Simulation summary

crystal & symmetry & case & method & remark & surface formation energy [J/m^2] \\
\hline
(10$\bar{1}$0)-oriented Re$_2$N surface & P6$_3$/mmc & 9.9 Å film & GGA-PBE & - & 2.67 \\
AgNiSn2 & P-3m1 & (10-10) surface, 14.3 Å film & WC & doubtful: it includes the strain energy of another functional's geometry & 0.98 \\